Q: What does PET-OMat-S (machine-learned potential) give for Li5Y3 (Amm2)?
A: The bulk modulus is 24 GPa.

Task: estimate the DFT-PBEsol result for Ga3Al2As3Sb2 (Cm, No. 8).
Answer: bulk modulus 62 GPa

Task: estimate the PET-OMAD-S (machine-learned potential) result for Nb3W2Mo3 (P-1, No. 2).
Answer: bulk modulus 225 GPa

Task: estimate the DFT-r2SCAN result for Ta3Nb4Mo (Im-3m, No. 229).
Answer: bulk modulus 198 GPa

Task: estimate the rVV10 result for MgBi2F12 (P-1, No. 2).
Answer: bulk modulus 24 GPa

Task: estimate the PET-MAD-S 1.6 (machine-learned potential) result for Nb3V8Ru (R3m, No. 160).
Answer: bulk modulus 157 GPa

Task: estimate the PET-OMAD-S (machine-learned potential) result for Hf2Nb2TiC5 (R-3m, No. 166).
Answer: bulk modulus 251 GPa

Task: estimate the MACE-MPA-0 (machine-learned potential) result for SrCoNi2 (R-3m, No. 166).
Answer: bulk modulus 72 GPa

Task: estimate the DFT-r2SCAN result for BeZnSe2 (Pmc21, No. 26).
Answer: bulk modulus 73 GPa

Task: estimate the DFT-PBEsol result for WMo2Al (P42/mmc, No. 131).
Answer: bulk modulus 249 GPa

Task: estimate the DFT-r2SCAN result for Rb2LiMnH6 (P-3m1, No. 164).
Answer: bulk modulus 18 GPa

Task: estimate the EAM (force field) result for Fe6Co2Pt (Immm, No. 71).
Answer: bulk modulus 207 GPa

Q: What does DFT-PBEsol give for Cu4Sn3Pb5 (P-43m, No. 215)?
A: The bulk modulus is 63 GPa.

Task: estimate the SevenNet-l3i5+D3(BJ) (machine-learned potential) result for In3Ga2As3PSb (Cm, No. 8).
Answer: bulk modulus 55 GPa

Q: What does DFT-PBEsol give for AlGa3S4Se2 (Cm, No. 8)?
A: The bulk modulus is 28 GPa.

Q: What does rev-vdW-DF2 give for Bi2Te2S (C2/m, No. 12)?
A: The bulk modulus is 32 GPa.